formula, space group, method, reflectance (450 nm) [%], reflectance (550 nm) [%], reflectance (633 nm) [%], reflectance (650 nm) [%]
HfTiPd4Zn2, P4/mmm, DFT-r2SCAN, 40, 43, 49, 50
Ca5Cu2Au, I4/mcm, DFT-r2SCAN, 62, 67, 70, 70